Computed values

WMo₂N₃ (#36) | PET-MAD-S 1.6 (machine-learned potential) | volume 10.0 Å³ per atom
SbInSe2Te, sheet, on the lattice of SbGaSe2Te | HSE (remark: doubtful) | electron affinity 3.74 eV
HfTiSe₄ (#166), pressure: 6 GPa | GGA-PBEsol | volume 18.7 Å³ per atom
Cd₂SeTe (#115) | HSE06@PBE | calculated smallest direct gap 1.244 eV